Computed values

We ran r2SCAN on a Pb substitutional on In (next to 6 Te) in In2GaTe2Se (space group P3m1) (doped with 12.5% lead) and found that its unit-cell parameter a is 4.280 angstrom, its cell length c is 10.45 angstrom, its average bond length at the dopant site (6 nearest neighbors) is 3.167 angstrom and its ΔV_atom/V_atom is 1.758 %. When ordered Hf0.5Ti0.5Si (space group P2_1/m) is calculated with PBEsol, the unit-cell parameter a is 5.099 angstrom, the b is 3.685 angstrom, the cell length c is 6.673 angstrom and the β (conventional cell) is 91.03 degrees.